DFT results

MgCa3O4 (P-43m)
functional: AM05
volume: 16.0 Å³/atom

Ga5PAs4 (I-4)
functional: GFN1-xTB (tight binding)
volume: 23.7 Å³/atom

Ta4NiCo (I422)
functional: SG4
volume: 15.2 Å³/atom

HfZrRu2Sb2 (P-4m2)
functional: r2SCAN
volume: 20.8 Å³/atom

In2Al2NP3 (Amm2), -3% isotropic strain within the (001) plane
functional: HSE06
volume: 19.4 Å³/atom

Zn5S2Se3 (R-3m)
functional: HISS
volume: 17.7 Å³/atom

ZrVC (P21/m)
functional: GAM
volume: 14.0 Å³/atom

WMo2Ru2 (Fmm2)
functional: HSE06
volume: 15.0 Å³/atom

kesterite Ag2ZnSiS4, uniaxial strain ∥ [110]: +1.6%
functional: HSE06
volume: 21.2 Å³/atom

Zr2MoCu (P4/mmm)
functional: MS-PBEl
volume: 18.0 Å³/atom

Zn4Se2STe (Pm)
functional: r2SCAN+rVV10
volume: 23.0 Å³/atom

Ta2CrFe (P4/mmm)
functional: BEEF-vdW
volume: 14.6 Å³/atom